DFT results

* (101) face of alpha-cristobalite SiO₂ carrying 4.9 hydroxyls per square nanometre as single silanols, V atom (in Cl2HOV; bonded to O and 2 Cl, and to 2 O of the surface) of the adsorbed product of the step O-VCl3* + H2O + H2O → O-VCl2(OH)* + HCl + H2O (earlier: VCl4 binds at O-H and loses Cl as HCl), coverage 0.61 per nm²: r²SCAN ΔSCF on r²SCAN+rVV10 geometries (remark: not checked against measurements; the product may have lower forms; about the mean of a spin-split line; less sure for a transition metal in a compound) initial-state part of the V 2p3/2 shift (relative to V bonded to O and 3 Cl in gaseous VOCl3) -0.82 eV